Computed values

barium strontium titanium oxide BaSr2TiO5 in Immm, No. 71, (012) surface plane, terminated by Sr over BaTiO5 / DFT-r2SCAN / E_surf: 0.95 J m⁻²
C4H6CdClN3O3S in P-1, No. 2, (10-2) surface plane, terminated by H (out of O2H) over 2 O (out of O2H) and C / r²SCAN+rVV10 / E_surf: 0.32 J m⁻²
Bi2OS2 in P4/nmm, (101) surface, ending in BiS over O / r²SCAN+rVV10 / E_surf: 0.76 J m⁻²
Nb-Rh compound NbRh in Pmma, No. 51, (001) surface plane, terminated by Nb over 2 Rh / DFT-r2SCAN / E_surf: 2.40 J m⁻²
C1 N2 O2 Y2 in P-3m1, No. 164, (0001) surface plane, terminated by O over Y / DFT-r2SCAN / E_surf: 1.01 J m⁻²
Li-Rh-In compound LiRhIn2 in Fm-3m, No. 225, (110) surface plane, terminated by LiRhIn2 over LiRhIn2 / DFT-r2SCAN / E_surf: 0.95 J m⁻²
Sc4RuCu2Ga in R-3m, (0001) surface, ending in half a plane of Ga over Sc / DFT-r2SCAN / E_surf: 1.68 J m⁻²
yttrium zirconium fluoride YZr2F11 in Ibam, No. 72, (112) surface plane, terminated by half a plane of F over F / DFT-r2SCAN / E_surf: 0.67 J m⁻²
Mn-Co-Ga compound MnCo4Ga5 in P4/mmm, No. 123, (100) surface plane, terminated by half a plane of Ga over MnCo4 / DFT-r2SCAN / E_surf: 1.99 J m⁻²
La-Rh-Ga compound La2Rh2Ga in Cmce, No. 64, (110) surface plane, terminated by half a plane of Ga over LaRh / DFT-r2SCAN / E_surf: 1.05 J m⁻²
Ba1 F1 S1 in C2/m, No. 12, (11-2) surface plane, terminated by F over BaS / DFT-r2SCAN / E_surf: 0.52 J m⁻²
La-Ir compound La5Ir2 in C2/c, No. 15, (110) surface plane, terminated by half a plane of La over half a plane of La and Ir / DFT-r2SCAN / E_surf: 0.85 J m⁻²
bismuth scandium molybdenum oxide BiScMoO6 in P-31c, No. 163, (10-12) surface plane, terminated by 2 O over O / DFT-r2SCAN / E_surf: 0.47 J m⁻²
BaV4O9 in P2/c, (100) surface, ending in half a plane of Ba over O / r²SCAN+U / E_surf: 0.54 J m⁻²
Sr2P4O12·6H2O in P-1, No. 2, (010) surface plane, terminated by 2 H over H and O / DFT-r2SCAN / E_surf: 0.28 J m⁻²
MnP-type RuAs, (100) surface plane, terminated by half a plane of Ru over As / DFT-r2SCAN / E_surf: 2.04 J m⁻²
lanthanum palladium arsenide LaPdAs2 in Cmcm, No. 63, (010) surface plane, terminated by As over La / DFT-r2SCAN / E_surf: 0.87 J m⁻²
niobium tungsten oxide Nb12WO33 in C2, No. 5, (001) surface plane, terminated by half a plane of O over O and Nb / DFT-r2SCAN / E_surf: 1.33 J m⁻²
Cu2 In1 S2 Se1 in Cc, No. 9, (010) surface plane, terminated by CuS over InSe / DFT-r2SCAN / E_surf: 0.54 J m⁻²
titanium iron silicide TiFeSi in Amm2, No. 38, (010) surface plane, terminated by Ti over Si / DFT-r2SCAN / E_surf: 2.74 J m⁻²
As3 Sb1 Te6 in P21/m, No. 11, (10-2) surface plane, terminated by Te over SbTe / r²SCAN+rVV10 / E_surf: 0.19 J m⁻²
Ba2 Ge1 P2 in P21/c, No. 14, (11-1) surface plane, terminated by P over Ba / r²SCAN+rVV10 / E_surf: 0.64 J m⁻²
As4 K1 N3 O6 in P6/mmm, No. 191, (0001) surface plane, terminated by half a plane of K over 3 O / DFT-r2SCAN / E_surf: 0.24 J m⁻²
Zr-Cu-Sn compound ZrCuSn2 in P4/nmm, No. 129, (101) surface plane, terminated by Sn over CuSn / DFT-r2SCAN / E_surf: 1.24 J m⁻²